* copper manganese oxide (CuMn2O5) in C2/c, (001) face: r2SCAN+U+rVV10 (remark: may be polar) surface energy σ 1.64 J m-2
* Sc2CoGa8 in P4/mmm, interstitial H: DFT-r2SCAN (remark: in a cell of 22 atoms) single-atom hydrogen binding energy in the host -0.72 eV, effective volume of one added hydrogen atom 3.8 Å^3
* Zn2SiO4 in I-42d: DFT-r2SCAN elongation of the crystal's equilibrium form 1, flatness of the equilibrium crystal shape 1.01, proportion of the equilibrium particle surface occupied by the dominant facet type 59 %, area-weighted mean surface energy from the Wulff construction 1.139 J m-2, formation energy at a particle size of 5 nm -2.141 eV atom⁻¹, particle sphericity from the Wulff construction 0.91
* Eu4As2O in I4/mmm: DFT-r2SCAN theoretical density 7.18 g cm⁻³, signed distance to the hull of all other phases (positive above) -3 meV per atom, E_coh 4.33 eV atom⁻¹, N(EF) 0.08 per eV per atom